{"formula": "Sc2Ge2O7", "sg": "P21/m", "xc": "DFT (r2SCAN)", "shear modulus [GPa]": 62, "Young's modulus [GPa]": 157}
{"formula": "ThNiAg", "sg": "Cmcm", "xc": "DFT (r2SCAN)", "shear modulus [GPa]": 30, "Young's modulus [GPa]": 81}
{"formula": "Sc4O", "sg": "Cmce", "xc": "r2SCAN+rVV10", "shear modulus [GPa]": 43, "Young's modulus [GPa]": 109}
{"formula": "BaVTeO6", "sg": "P-31c", "xc": "DFT (r2SCAN)", "shear modulus [GPa]": 41, "Young's modulus [GPa]": 108}
{"formula": "Zn2VN3", "sg": "Cmc21", "xc": "DFT (r2SCAN)", "shear modulus [GPa]": 67, "Young's modulus [GPa]": 178}
{"formula": "KBa2Nb3O9", "sg": "P-3m1", "xc": "DFT (r2SCAN)", "shear modulus [GPa]": 110, "Young's modulus [GPa]": 276}
{"formula": "RhPtZn3Sn2", "sg": "P63/mmc", "xc": "DFT (r2SCAN)", "shear modulus [GPa]": 43, "Young's modulus [GPa]": 115}
{"formula": "Ca3LaSi8", "sg": "P-4m2", "xc": "DFT (r2SCAN)", "shear modulus [GPa]": 45, "Young's modulus [GPa]": 111}